Calculated properties

At the PBE0-D3(BJ)//ωB97X-D3(BJ) level, gaseous Mo(C2H4) (name: (ethylene)molybdenum) (remark: not checked against measurements; a ground state's spin is unsure) shows an EA (adiabatic) of 0.41 eV and a vertical detachment energy of the anion of 0.39 eV.
According to ωB97M-V//ωB97X-D3(BJ), gaseous Cu(NH3) (name: amminecopper) (remark: not checked against measurements; the ion is at best metastable) has an EA (adiabatic) of 0.24 eV and a vertical detachment energy of the anion of 0.27 eV.
At the ωB97M-V//ωB97X-D3(BJ) level, gaseous AcOEt (name: ethyl acetate) (remark: not checked against measurements; the ion is at best metastable) shows an adiabatic electron affinity for forming the anion as weakly bound fragments of -0.35 eV.
At the CCSD(T)//ωB97X-D3(BJ) level, gaseous SiF3(NH2) (name: aminotrifluorosilane) (remark: not checked against measurements; the ion is at best metastable; a dipole-bound anion wouldn't show in this basis) shows an EA (adiabatic) of -0.92 eV.
According to B2GP-PLYP-D3(BJ)//ωB97X-D3(BJ), gaseous FeCp2 (name: bis(cyclopentadienyl)iron) (remark: not checked against measurements; the ion is at best metastable) has an EA (adiabatic) of -0.43 eV and a vertical detachment energy of the anion of 0.92 eV.
At the B2GP-PLYP-D3(BJ)//ωB97X-D3(BJ) level, gaseous CoH(CO)3 (name: tricarbonylhydridocobalt) (remark: not checked against measurements; the double hybrid and the other functionals disagree; spin-contaminated) shows an EA (adiabatic) of 0.69 eV and a vertical detachment energy of the anion of 1.29 eV.
According to ωB97M-V//ωB97X-D3(BJ), gaseous Co(CO)2(CNMe) (name: dicarbonyl(methyl isocyanide)cobalt) (remark: not checked against measurements) has an EA (adiabatic) of 0.84 eV.
According to PBE0-D3(BJ)//ωB97X-D3(BJ), gaseous SiF3(NHMe) (name: trifluoro(methylamino)silane) (remark: not checked against measurements; the ion is at best metastable; a dipole-bound anion wouldn't show in this basis) has an EA (adiabatic) of -0.70 eV.
According to B2GP-PLYP-D3(BJ)//ωB97X-D3(BJ), gaseous Ga(NH2)3 (name: triamidogallium) (remark: not checked against measurements; the ion is at best metastable) has an EA (adiabatic) of -0.27 eV and a vertical detachment energy of the anion of 0.59 eV.
At the B2GP-PLYP-D3(BJ)//ωB97X-D3(BJ) level, gaseous Hf(MeCp) (name: (methylcyclopentadienyl)hafnium) (remark: not checked against measurements; spin-contaminated; a ground state's spin is unsure; more diffuse functions might bind the anion more) shows an EA (adiabatic) of 0.28 eV.
At the ωB97M-V//ωB97X-D3(BJ) level, gaseous Co(OH2) (name: aquacobalt) (remark: not checked against measurements) shows an adiabatic electron affinity for forming the anion as weakly bound fragments of 0.76 eV.
According to CCSD(T)//ωB97X-D3(BJ), gaseous CoF2(NH2) (name: amidodifluorocobalt) (remark: not checked against measurements; a structure keeps a stray imaginary mode) has an EA (adiabatic) of 2.81 eV.
At the B2GP-PLYP-D3(BJ)//ωB97X-D3(BJ) level, gaseous ZnH(NEt2) (name: (diethylamido)hydridozinc) (remark: not checked against measurements; the ion is at best metastable) shows an EA (adiabatic) of -0.42 eV and a vertical detachment energy of the anion of 0.64 eV.
According to ωB97M-V//ωB97X-D3(BJ), gaseous SnMe3(NHMe) (name: trimethyl(methylamido)tin) (remark: not checked against measurements; the ion is at best metastable) has an EA (adiabatic) of -0.58 eV and a vertical detachment energy of the anion of 0.83 eV.
According to CCSD(T)//ωB97X-D3(BJ), gaseous HSCH2CH2SH (name: 1,2-ethanedithiol) (remark: not checked against measurements; the ion is at best metastable) has an adiabatic electron affinity for forming the anion as weakly bound fragments of -0.25 eV and a VDE of the anion (dissociated into weakly bound fragments) of 2.95 eV.
At the ωB97M-V//ωB97X-D3(BJ) level, gaseous AsH(NCO) (name: hydrido(isocyanato)arsenic) (remark: not checked against measurements) shows an EA (adiabatic) of 1.65 eV.